rhombohedral ScSbSe<sub>2</sub>Te [R3m, No. 160]
functional: PBE+D3(BJ)
bulk modulus B<sub>0</sub>: 41 GPa